Computed values

bare Ir(111), surface Ir atom (bonded to 9 Ir, and to Nb of the adsorbate; level with the adsorbate-free surface's top heavy atom) beside intact adsorbed NbCl5, coverage 0.98 per nm² by RPBE ΔSCF on r2SCAN+rVV10 geometries (remark: its lab check passed, but had no case like this) → EB(Ir 4f7/2) (EF = 0, calibrated to one experimental line) 60.52 eV, Ir 4f7/2 core-level shift with respect to the substrate line -0.29 eV